Calculations on Co at the Σ5 (210)[001] symmetric tilt grain boundary in fcc Cu (one solute atom per 0.86 nm²) with DFT-PBEsol (remark: the same calculation in r2SCAN missed its lab check) yield an energy change on moving the solute from a substitutional site in bulk Cu to the most stable segregation site of 0.12 eV.